formula  case  theory  nearest Mo neighbor distance of the Nb solute [Å]  net Bader charge of the Nb solute [e]  Voronoi atomic volume of segregated Nb [Å^3]
Nb in the Σ5 (001) twist grain boundary of BCC Mo  optimal segregation site, A = 0.99 nm² per solute atom  r²SCAN  2.70  0.78  17.8